Computed values

| Compound | Space group | System | Theory | Remark | Result |
|---|---|---|---|---|---|
| Pd₂Ti | I4/mmm, no. 139 | - | LDA (VWN) | - | N(E) within ~0.4 eV of EF 0.665 states/eV per atom |
| AlAuSc | P6̄2c, no. 190 | neutral aluminum-on-scandium antisite (Al_{Sc}), 36-atom supercell | HSE | - | N(E) within ~0.4 eV of EF 0.331 states/eV per atom |
| NiY₆Sb₂ | P6̄2m, no. 189 | - | r²SCAN | - | N(E) within ~0.4 eV of EF 0.707 states/eV per atom; spin polarization near the Fermi level 8.29 %; max. atomic spin moment ms 0.467 Bohr magnetons |
| B2 PdCu | Pm-3m | - | r2SCAN+SOC | - | N(E) within ~0.4 eV of EF 0.964 states/eV per atom |
| CuNiY | Pmma, no. 51 | neutral yttrium-site vacancy (V_{Y}), 24-atom supercell | LDA | - | N(E) within ~0.4 eV of EF 0.686 states/eV per atom |
| cubic perovskite MoBaO₃ | Pm3̄m, no. 221 | - | rev-vdW-DF2 | - | N(E) within ~0.4 eV of EF 0.408 states/eV per atom |
| ZnInAl10 | C2/m | - | r2SCAN+D3(BJ)-ATM | - | N(E) within ~0.4 eV of EF 0.319 states/eV per atom; ΔE_mix vs. Cmmm ZnAl₅ and Cmmm InAl₅ 11.42 meV atom⁻¹ |
| ZrSi2 | C2/c | Na substituting for Zr, 1 in 10 | r²SCAN | - | N(E) within ~0.4 eV of EF 0.205 states/eV per atom |
| Au4AgCu2 | Pbam | neutral Cu-on-Au antisite (11-fold site), 28-atom cell | GGA-PBEsol | - | N(E) within ~0.4 eV of EF 0.318 states/eV per atom |
| Al₃Cu₃Pt | R3m, no. 160 | mercury substitutional on aluminum (Hg_{Al}) (next to 9 Al and 3 Pt), site fraction 1/12 | GGA-PBEsol | - | N(E) within ~0.4 eV of EF 0.352 states/eV per atom |
| Mn₃Sr₂As₂O₂ | C2/m, no. 12 | antimony substitutional on arsenic (Sb_{As}), site fraction 1/8 | HSE | - | N(E) within ~0.4 eV of EF 0.125 states/eV per atom; spin polarization near the Fermi level -22.58 %; net μ_spin per cell 58.74 Bohr magnetons; max. atomic spin moment ms 4.532 Bohr magnetons |
| Sc3Rh | Pnma | - | HSE | - | N(E) within ~0.4 eV of EF 0.597 states/eV per atom |
| CuRhIrBa | R3m, no. 160 | - | r²SCAN | - | N(E) within ~0.4 eV of EF 0.594 states/eV per atom; spin polarization near the Fermi level -39.75 %; max. atomic spin moment ms 0.590 Bohr magnetons |
| PtScGe | Pnma, no. 62 | - | HSE | - | N(E) within ~0.4 eV of EF 0.290 states/eV per atom |
| PdHfSi | P2₁/m, no. 11 | neutral palladium-site vacancy (V_{Pd}) (next to 5 Hf, 3 Pd and 4 Si), 36-atom supercell | r²SCAN | - | N(E) within ~0.4 eV of EF 0.302 states/eV per atom |
| V4AuC3 | P63/mmc | Ni substituting for Au, 25% Ni | GGA-PBEsol | - | N(E) within ~0.4 eV of EF 0.574 states/eV per atom |
| MoWV₂S₈ | P6̄m2, no. 187 | - | r2SCAN+D3(BJ) | - | N(E) within ~0.4 eV of EF 0.177 states/eV per atom; spin polarization near the Fermi level -57.32 %; max. atomic spin moment ms 0.948 Bohr magnetons |
| ScY₃O | R3̄m, no. 166 | chlorine substitutional on oxygen (Cl_{O}), site fraction 1/7 | GGA-PBEsol | - | N(E) within ~0.4 eV of EF 1.149 states/eV per atom |
| CoRuY₂ | P4/mmm, no. 123 | manganese substitutional on cobalt (Mn_{Co}), site fraction 1/8 | GGA-PBEsol | - | N(E) within ~0.4 eV of EF 0.746 states/eV per atom; spin polarization near the Fermi level -6.58 %; net μ_spin per cell 3.486 Bohr magnetons; max. atomic spin moment ms 3.607 Bohr magnetons |
| Hf3Zr4N7 | R3 | - | HSE | - | N(E) within ~0.4 eV of EF 0.287 states/eV per atom |
| γ′-AlNi₃ | Pm3̄m, no. 221 | lead substitutional on nickel (Pb_{Ni}), 16.7% Pb doping | r²SCAN | - | N(E) within ~0.4 eV of EF 0.561 states/eV per atom; net μ_spin per cell 0.000 Bohr magnetons; max. atomic spin moment ms 0.000 Bohr magnetons |
| AlPtW₄MoTi | Pm, no. 6 | - | GGA-PBEsol | - | N(E) within ~0.4 eV of EF 0.884 states/eV per atom; G_Hill 112.6 GPa; polycrystalline Young's modulus (Hill) 295.4 GPa; highest zone-center phonon frequency of the computed cell 347.6 cm-1; ΔE_mix vs. Pmm2 TiMo₅PtAl and Pmm2 TiW₅PtAl -0.059 meV atom⁻¹; ν_VRH 0.312 |
| Sn₃GaPt₁₂ | P4/mmm, no. 123 | palladium substitutional on platinum (Pd_{Pt}) (site 2 of 5), site fraction 1/24 | r²SCAN | - | N(E) within ~0.4 eV of EF 0.374 states/eV per atom |
| Ga₈Ni₆Mg | R3̄, no. 148 | - | HSE | - | N(E) within ~0.4 eV of EF 0.251 states/eV per atom |
| L10 IrV | - | - | optB86b-vdW | - | N(E) within ~0.4 eV of EF 1.087 states/eV per atom |
| RuRh3 | Pm-3m | - | MS-PBEl | - | N(E) within ~0.4 eV of EF 1.173 states/eV per atom |
| Heusler MnCo2Si | Fm-3m | Ge substituting for Co, 1 in 16 | r²SCAN | - | N(E) within ~0.4 eV of EF 0.290 states/eV per atom; spin polarization near the Fermi level 68.07 %; net μ_spin per cell 41 Bohr magnetons; max. atomic spin moment ms 3.251 Bohr magnetons |
| ZrTi4Mn | C2/m | Ta substituting for Zr, 25% Ta | r²SCAN | - | N(E) within ~0.4 eV of EF 0.899 states/eV per atom |
| GaAg₃Au₃ | P6₃/m, no. 176 | - | HSE | - | N(E) within ~0.4 eV of EF 0.227 states/eV per atom |
| TaSnPtS6 | P1 | Nb substituting for Ta, 1 in 4 | SOGGA | doubtful: the cells may differ in a second way, such as a distortion that only some of them made, so their differences needn't come from the stated change | N(E) within ~0.4 eV of EF 0.261 states/eV per atom |
| MnB | Cmcm | Ti substituting for Mn, 1 in 12 | r2SCAN+rVV10 | - | N(E) within ~0.4 eV of EF 0.371 states/eV per atom; spin polarization near the Fermi level 14.63 %; net μ_spin per cell 22.01 Bohr magnetons; max. atomic spin moment ms 2.242 Bohr magnetons |
| Ru3Rh2CoAl6 | Immm | - | r²SCAN | - | N(E) within ~0.4 eV of EF 0.391 states/eV per atom |